DFT results

Crystal, Symmetry, System, Theory, Work function φ [eV], measured
tetragonal Co2 Si2 Tb1, "I4/mmm, tetragonal", "(101) surface plane, top layer a half-occupied layer of Tb, then Co", r²SCAN, 3.38, -
tetragonal B2 Fe4 Mn1 P1, "I4/mcm, tetragonal", "(110) surface plane, top layer 2 Fe, then Mn2P2", r²SCAN, 4.27, -
tetragonal Co1 P1 Pd1, "P4/nmm, tetragonal", "(100) surface plane, top layer a half-occupied layer of Co1 P1 Pd1, then Co1 P1 Pd1", r²SCAN, 4.69, -
tetragonal Al1 Ge1 La1 Zn2, "P4/nmm, tetragonal", "(001) surface plane, top layer a half-occupied layer of La, then Ge", r²SCAN, 2.73, -
orthorhombic Eu1 Sn1, "Cmcm, orthorhombic", "(110) surface plane, top layer Eu, then Sn", r²SCAN, 2.14, -
rock-salt YbS, Fm-3m, "(111) surface, ending in Yb over S", r²SCAN, 3.78, -
rhombohedral As2 Ba1 Cu4, "R-3m, rhombohedral", "(10-11) surface plane, top layer Cu, then As", r²SCAN, 3.58, -
hexagonal Mn3Ga, -, "(10-10) surface plane, top layer MnGa, then 2 Mn", r²SCAN, 4.34, -
Ca3Y3ScS8, R-3m, "(10-11) surface, ending in half a plane of CaY2 over 4 S", r²SCAN, 2.67, -
orthorhombic Co3 Pt5, "Cmmm, orthorhombic", "(221) surface plane, top layer Co3 Pt5, then Co3 Pt5", r²SCAN, 5.18, -
cubic In1 O1 Y3, "Pm-3m, cubic", "(110) surface plane, top layer a half-occupied layer of Y, then YInO", r²SCAN, 3.10, -
cubic Co3 Ga1, "Fm-3m, cubic", "(111) surface plane, top layer a half-occupied layer of Ga, then Co", r²SCAN, 4.65, -
HfMoP, P-62m, "(0001) surface, ending in Mo3P2 over Hf3P", r²SCAN, 4.06, -
triclinic S5 Ta3, "P1, triclinic", "(1-13) surface plane, top layer 2 S (out of 5 S), then 5 Ta", r²SCAN, 4.94, -
cubic In1 La1 Pt4, "F-43m, cubic", "(110) surface plane, top layer 2 Pt, then LaPt2In", r²SCAN, 4.28, -
Li2AgSn, F-43m, "(100) surface, ending in LiSn over LiAg", r²SCAN, 4.01, -
hexagonal Ge3 La1 Ta1, "P6_3/mmc, hexagonal", "(0001) surface plane, top layer Ta, then LaGe3", r²SCAN, 3.13, -
wurtzite-stannite Cu2ZnSnS4, -, "(210) surface plane, top layer Cu2ZnSnS4, then Cu2ZnSnS4", r²SCAN, 5.42, "Cu2ZnSnS4 (I-4): work function 4.68 eV (single crystal, slight residual surface contamination, XPS)"
orthorhombic Co3 Hf2 Si4, "Pbcn, orthorhombic", "(001) surface plane, top layer Si, then Co", r²SCAN, 4.91, -
orthorhombic B6 Mn5, "Cmmm, orthorhombic", "(010) surface plane, top layer Mn, then B and B", r²SCAN, 3.43, -
hexagonal ordered Sc1.5Al0.5N, "P6_3/mmc, hexagonal", "(0001) surface plane, top layer Al, then Sc", r²SCAN, 4.48, -
MgHfPt6, P4/mmm, "(100) surface, ending in MgHfPt2 over 4 Pt", r²SCAN, 4.60, -
rhombohedral Ag2 Ga1 Pd1 Y4, "R-3m, rhombohedral", "(0001) surface plane, top layer Y, then Pd", r²SCAN, 2.59, -
TiTaN2, P4/mmm, "(110) surface, ending in TiTaN2 over TiTaN2", r²SCAN, 2.85, -
orthorhombic Al1 Fe1 Mn2, "Imm2, orthorhombic", "(112) surface plane, top layer Al1 Fe1 Mn2, then Al1 Fe1 Mn2", r²SCAN, 4.57, -
monoclinic Ag2 Ca6 Sr1, "C2/m, monoclinic", "(20-1) surface plane, top layer Ca, then Ca and Ca", r²SCAN, 2.86, -
orthorhombic C2 Co1 Lu1, "Amm2, orthorhombic", "(011) surface plane, top layer a half-occupied layer of Lu, then Co", r²SCAN, 2.78, -
Ba8NiPdAu2, P2/m, "(10-1) surface, ending in 2 Ba over 2 Ba and NiPdAu2", r²SCAN, 2.45, -
beta-V2N, "P-31m, trigonal", "(0001) surface plane, top layer N, then 3 V", r²SCAN, 5.18, -
hexagonal Bi5 La3 Ti1, "P6_3/mcm, hexagonal", "(0001) surface plane, top layer TiBi2, then La3Bi3", r²SCAN+rVV10, 3.97, -
orthorhombic Ag1 La2 Mg4 Pt1, "Amm2, orthorhombic", "(010) surface plane, top layer Ag1 La2 Mg4 Pt1, then Ag1 La2 Mg4 Pt1", r²SCAN, 3.21, -
tetragonal Al2 Fe5 Si1, "I4/mmm, tetragonal", "(101) surface plane, top layer a half-occupied layer of Fe, then Si", r²SCAN, 4.30, -